Computed values

Calculations on an O atom (in C9H9O3Ru; bonded to C; O-C 1.15 Å) of the adsorbed product of the step Ru(dmbd)(CO)3 → C9H9O3Ru* + H* (Ru(dmbd)(CO)3 dissociates at a C-H bond of one of the diene's methyls; dmbd = 2,3-dimethylbutadiene) on pristine Pt(111) (coverage 0.94 × 10¹⁴ cm⁻²) with r2SCAN+rVV10 (remark: the program warned about the relaxation's electronic state; the product may have lower forms) yield a height above the adsorbate-free surface's top heavy atom of 4.5 Å. Calculations on an O atom (neighbours Ga at 1.93 Å (which has 4 O), In at 2.10 Å (5 O), Zn at 2.23 Å (4 O), In at 2.28 Å (5 O)) in amorphous InGaZnO4 of low density (5.24 g/cm³) (defect-free, quenched sample 4, 1 eV broadening, energy scale calibrated to ZnO's measured peak) with r2SCAN with a full core hole (remark: such values missed their lab check; a learned potential made the glass) yield an onset of the O K-edge absorption (where the cross-section reaches 0.25 Mb) of 531.84 eV, a centroid of the O K-edge absorption (over 528 to 548 eV) of 538.41 eV, a peak energy of the O K-edge absorption (1st of 4 peaks) of 533.3 eV, a peak energy of the O K-edge absorption (2nd of 4 peaks) of 537.4 eV, a peak energy of the O K-edge absorption (3rd of 4 peaks) of 539.8 eV and a peak energy of the O K-edge absorption (4th of 4 peaks) of 541.9 eV. With LAK + Boltzmann transport, we obtain for CsCl-type RhAl(110) roughened by a compact island of about half a monolayer of its own atoms (lateral cell area of 100 Å²) (remark: the same calculation in r2SCAN missed its lab check on pure metals; a wider cell would probably scatter more) a diffuseness 1 - p of electron scattering (share of drift momentum lost, 0 if specular) of 0.501, an added resistivity times thickness per surface of a thick film (averaged over current directions) of 14.68 μΩ cm nm, an added resistivity times thickness per surface of a thick film (current along [001]) of 20.53 μΩ cm nm and an added resistivity times thickness per surface of a thick film (current along [1-10]) of 8.69 μΩ cm nm. Calculations on CH3NC(CH2)NCH3* → CH3NCNCH3* + CH2* on Si-terminated CoSi2(111) with 16.1 preadsorbed Si atoms/nm² (in-plane cell area 1.12 nm²) with harmonic transition-state theory on rev-vdW-DF2 (remark: this method missed its lab check on clean surfaces' barriers; the barrier may be too high, as the path starts above the reactants' lowest state; the surface itself rearranges) yield a log10 of the forward rate constant in s⁻¹ (200 °C) of -6.0, a log10 of the forward rate constant in s⁻¹ (300 °C) of -2.5, a log10 of the forward rate constant in s⁻¹ (400 °C) of 0.0 and a log10 of the backward rate constant in s⁻¹ (300 °C, per site at unit coverages) of 6.0. With optB88-vdW//rev-vdW-DF2, we obtain for the surface step MoHF4* + H* → MoF4* + H2* on the (110) face of molybdenum (remark: this method puts whole depositions too far uphill) a reaction energy (each species adsorbed separately) of 0.44 eV. Calculations on interstitially incorporated Al in amorphous TiSi2O6 (defect charge +3, EF at mid-gap, mean over cells (lowest-energy site in each)) with HSE06 on r2SCAN geometries (remark: not checked against measurements; a learned potential made the glass) yield a solution energy (against a free Al atom) of -6.59 eV. Calculations on the reaction Ru(acac)3 → Ru(acac)2* + acac* (Ru(acac)3 = tris(acetylacetonato)ruthenium) on amorphous Ta2O5 with 4.7 OH per nm² (1.27 nm² cell, gas at 10 Pa) with transition-state theory on rev-vdW-DF2//r2SCAN+rVV10 (remark: this method missed its lab check on sticking probabilities; a lower path may exist; crowded by its periodic images; one patch of a glass that a learned potential made; other bonds change too; the saddle may be that of another motion; the slab has a lower form; with estimated vibrations) yield a log10 of the rate constant of the reaction from the adsorbed state in s⁻¹ (250 °C) of -9.5. With r²SCAN, we obtain for the (111) CTB in cubic Si in Fd-3m (3% compressive strain normal to the plane, including the work done against the constant normal stress, periodic repeat of 34 Å) (remark: not checked against measurements; a shift away from the gap comes only from the repetition) a calculated band gap narrowing of -0.005 eV, a valence band edge relative to the perfect crystal's of -0.007 eV and a conduction band edge relative to the perfect crystal's of -0.003 eV. Calculations on H_i in a-In-Ga-Zn-O (In:Ga:Zn = 4:1:1) (site-averaged value) with DD-PBE0 + transition-state theory with r2SCAN prefactors (remark: a learned potential made the glass; not checked against measurements) yield a log10 of the lowest-barrier hop's rate per second (charge +1, the proton moves to another O, at 100 °C) of 6.5, a log10 of the lowest-barrier hop's rate per second (charge +1, the proton moves to another O, at 250 °C) of 8.4 and a log10 of the lowest-barrier hop's rate per second (charge +1, the proton moves to another O, at 400 °C) of 9.4. Calculations on cubic SiC (3C, F-43m) with 3.12% of the silicon atoms replaced by antimony (1.5×10²¹ cm⁻³) (periodic charge-neutral doping, pristine r2SCAN lattice constants, SOC not included) with HSE06 on r2SCAN geometries (remark: this method missed its lab check) yield a calculated change in the band gap (undoped host with as many electrons in jellium) of -0.052 eV, an optical effective mass (undoped host with as many electrons in jellium) of 0.358 m_e and a unscreened plasma energy (undoped host with as many electrons in jellium) of 2.41 eV. Calculations on the reaction Hf(NMe2)4 → Hf(NMe2)3* + NMe2* (dissociative adsorption) on monolayer h-BN (1.35 nm² cell) with r2SCAN+rVV10 (remark: not checked against measurements) yield an adsorption energy before reaction (negative if bound) of -0.66 eV and a reaction energy (from the separated reactants to the product, at the best site found) of 0.91 eV. Calculations on the gas-phase reaction TiCl3(NEtMe) → TiCl3(NHMe) + C2H4 with r2SCAN-D4//PBE0-D3(BJ) (remark: not checked against measurements) yield a reaction enthalpy at 298 K of 96.7 kJ/mol. Calculations on the aqueous etch step in which H2O, aided by ethylenediamine (en), breaks the Si-O bond of the SiO2 model cluster Si(OSiH3)2(OH)-OSiH3 (microsolvated by 3 extra waters, 1 mol/L etchant, associative route) with ωB97M-V/SMD//B3LYP-D4 (remark: this method missed its lab check) yield an electronic energy of the reactant complex relative to the separated reactants of -71.6 kJ/mol, an electronic energy of the first transition state relative to the separated reactants (Si-O forms and H transfer) of -24.2 kJ/mol, an electronic energy of the first intermediate relative to the separated reactants (adduct) of -39.7 kJ/mol, an electronic energy of the second transition state relative to the separated reactants (H transfer) of -37.9 kJ/mol, an electronic energy of the second intermediate relative to the separated reactants (adduct) of -68.3 kJ/mol and an electronic energy of the third transition state relative to the separated reactants (Si-O breaks) of -34.1 kJ/mol. With HSE06, we obtain for Mg on Zr's site in monoclinic ZrO2 in P21/c (in its lowest form at each charge) (remark: not checked against measurements) a relaxation volume (charge 0) of -1.0 Å³, a slope of the formation energy with tensile biaxial strain in the (001) plane (charge 0) of 29 meV/% and a slope of the formation energy with tensile strain under uniaxial stress along [100] (charge 0) of -28 meV/%. Calculations on orthorhombic titanium silicide (TiSi2) in Fddd (C54 cell with b < a < c, fully relaxed shear deformation in the (001)[110] slip system) with r²SCAN yield a stiffness of the softest long-wavelength acoustic wave (at 21% shear strain) of 26.3 GPa. With r²SCAN, we obtain for an O atom (neighbours Zn at 1.90 Å (which has 3 O), Zn at 1.97 Å (4 O), Zn at 2.01 Å (4 O), Zn at 2.04 Å (3 O); 2.48 Å from the defect) at an O vacancy (charge +1; the missing O was bonded to 4 Zn; nearest metals Zn at 1.7 Å, Zn at 1.7 Å, Zn at 2.2 Å, Zn at 3.2 Å and Zn at 3.3 Å) in amorphous Ga-Zn oxide (Ga:Zn = 1:2) (remark: a learned potential made the glass; the structure isn't a minimum in HSE06; this form is never the stable one in HSE06) a net s spin on the atom (in its PAW sphere) of 0.004 electrons and a net p spin on the atom (in its PAW sphere) of 0.052 electrons. Calculations on the gas-phase silylation Si(CH3)3(N(CH3)2) + SiH4 → CH3Si(CH3)2SiH3 + HN(CH3)2 with r2SCAN-D4//ωB97X-D3(BJ) (remark: not checked against measurements) yield a reaction enthalpy at 298 K of 59.2 kJ/mol. Calculations on ZnO (P63mc) with Si on 2.78% of the Zn sites (1.2×10²¹ cm⁻³) (periodic array of neutral dopants, at the undoped r2SCAN lattice, no spin-orbit coupling) with HSE06 on r2SCAN geometries (remark: not checked against measurements) yield a Fermi level above the conduction band edge of 1.725 eV. Calculations on dissociation of adsorbed Si2H6 into 2 adsorbed SiH3 on the Si-terminated Mo5Si3(110) surface with r2SCAN+rVV10//rev-vdW-DF2 (remark: the same calculation in rev-vdW-DF2 missed its lab check; it probably has a faster way to split; a reactant or product has no intact minimum) yield an energy of the transition state relative to the gas-phase reactant of -1.20 eV. Calculations on polar orthorhombic ZrO2 (space group 29) with cation-site Ga at 6.25% and compensating O vacancies on 1.56% of the O sublattice (Zr30Ga2O63 SQS (one configuration), (111) film, in-plane strain 0% biaxial, single domain, long axis labelled 1, polarization axis labelled 3 with its sense taken from the fluorite parent) with PBEsol (remark: not checked against measurements) yield a piezoelectric constant d33,f of a clamped film (along its normal) of -3.44 pm/V. Calculations on P substituting for Si at the coincidence interface of tetragonal MoSi2(110) with Si-terminated 3C-SiC(111) (most stable site, one solute atom per 0.71 nm², matched at 4:9 surface cells, rotated by 0.1°, SiC strained by -2% and -2.3%) with r²SCAN (remark: an idealized interface, with no sites tried inside the SiC) yield a shortest P-Si distance from the solute of 2.26 Å, a shortest P-Mo distance from the solute of 2.56 Å, a Bader charge of the P solute of -1.05 e, a Hirshfeld magnetic moment of the P solute of 0.00 μB and a Voronoi volume of the P solute of 14.4 Å³. Calculations on the gas-phase dissociative electron attachment e⁻ + TaCl4(OSiMe3) → TaCl4 + OSiMe3⁻ with B2GP-PLYP-D3(BJ)//ωB97X-D3(BJ) (remark: not checked against measurements) yield a thermochemical threshold energy at 0 K of 2.22 eV. With PBEsol, we obtain for diffusion of the interstitial O along the coincidence interface of Al3Sc(111) with Ta-terminated WC-type TaN(0001) (matched at 1:4 surface cells, rotated by 0°, TaN strained by -1.6% and -1.6%) (remark: the same calculation in r2SCAN missed its lab check; an idealized interface) a segregation energy from the same defect in bulk Al3Sc (negative if bound) of -0.18 eV. With r²SCAN, we obtain for a Ga atom (bonded to 4 O at 1.79 to 1.93 Å) in amorphous phase of In-Ga-Zn-O with 1:3:6 cation stoichiometry (undefected host, quenched structure no. 1) (remark: such values missed their lab check; a learned potential made the glass) a quadrupole coupling C_Q of ⁷¹Ga of 21.5 MHz and a field-gradient asymmetry η of 0.61. Calculations on polar orthorhombic ZrO2 (space group 29) with cation-site Nd at 12.5% and compensating O vacancies on 3.12% of the O sublattice (zero stress, single Zr28Nd4O62 SQS, single domain, axis 1 ∥ long axis, axis 3 ∥ P (fluorite reference)) with HSE06 (remark: not checked against measurements; the polar phase is strongly distorted) yield a piezoelectric constant d33 of 0.6 pm/V, a piezoelectric constant d31 of -0.8 pm/V, a piezoelectric constant d32 of -1.5 pm/V, a piezoelectric constant d15 of 2.8 pm/V, a piezoelectric constant d24 of 11.1 pm/V and a piezoelectric constant d33,f of a clamped film (along c) of -0.10 pm/V. With optB86b-vdW on r2SCAN geometries, we obtain for vacancy-assisted Mn migration in hexagonal tungsten carbide (WC) in P-6m2 (substitutional on the C site, paired with V_C) (remark: not checked against measurements) a solute-vacancy binding energy (positive if they attract) of 0.33 eV. Calculations on the CHNH* → CNH* + H* step on the Si-terminated IrSi(011) slab (axes b < a < c) with r2SCAN+rVV10//rev-vdW-DF2 (remark: not checked against measurements) yield a reaction energy (each species adsorbed separately) of 0.46 eV. Calculations on the InF(OH) + F⁻ channel of DEA to gaseous InF2(OH) with B2GP-PLYP-D3(BJ)//ωB97X-D3(BJ) (remark: not checked against measurements) yield a thermochemical threshold energy at 0 K of 1.05 eV. With r2SCAN+rVV10, we obtain for adsorbed AlCl3 on 4H-SiC(0001):OH with every surface Si site bearing one OH (intact molecule, surface coverage 1.02 nm^-2) (remark: an idealized termination) a shortest bond from adsorbate Al to surface O of 2.04 Å, a shortest hydrogen bond (O-H···Cl, from the surface's H to the acceptor) of 2.01 Å and a largest change in Al-Cl bond length on adsorption of 0.164 Å. With ωB97X-D3(BJ), we obtain for gaseous W(CO)5(CNMe)⁺ (doublet, cation of: pentacarbonyl(methyl isocyanide)tungsten) a zero-point energy of 2.411 eV. Calculations on a defect pair of interstitial O and a H interstitial in bixbyite In2O3 in Ia-3 (charge +1, C1 symmetry, local vibrational mode: the 4th highest of 4, mainly a stretch of O-O) with r²SCAN yield a share of the mode's kinetic energy (on the defect's O) of 0.49, a share of the mode's kinetic energy (on an O 1.48 Å from the defect's O) of 0.49 and an angle of the motion from a ⟨110⟩ direction (for the defect's O) of 22 degrees. With transition-state theory on r2SCAN+rVV10, we obtain for the reaction Hf(NMe2)4 → C8H23HfN4* + H* (by C-H scission; Hf(NMe2)4 = tetrakis(dimethylamido)hafnium) at a full inhibitor layer of 2,2,6,6-tetramethyl-3,5-heptanedione (enol) (bound by Hthd → C11H19O2* + ½ H2; 1.3 per nm²) on bare Cu(111) surface (surface cell area 1.48 nm², p = 10 Pa) (remark: not checked against measurements; the inhibitors move aside, over an unknown barrier; with estimated vibrations) a log10 of the prefactor of the reaction from the adsorbed state in s⁻¹ (250 °C) of 9.9 and a log10 of the rate constant of the reaction from the adsorbed state in s⁻¹ (250 °C) of -0.4.